β-N₄Si₃, vacancy-Ge pair (VSi–GeSi), charge -1, spin 1/2, about C1 symmetry, nucleus: N with 3 Si at 1.73 to 1.75 Å, 2.84 Å from the atom with the most spin by HSE06 hybrid DFT -> a_iso(¹⁴N) 2.93 MHz, ¹⁴N dipolar HFCC A_dip (A∥ = A_iso + 2A_dip) 1.32 MHz, ¹⁴N quadrupole coupling constant e²qQ/h -1.96 MHz, asymmetry parameter η 0.10, spin-up minus spin-down electron count in the atom's Voronoi cell 0.021 electrons, PAW-sphere s spin population of the atom 0.001 electrons